DFT results

formula; symmetry; case; method; result
ordered Sn₀.₇₅Ge₀.₂₅O₂; P-4m2, No. 115; at 5 GPa; r2SCAN; change in volume -2.732 %
CaMg2Bi2; P-3m1; at 0.5 GPa; HSE06; calculated band gap 1.13 eV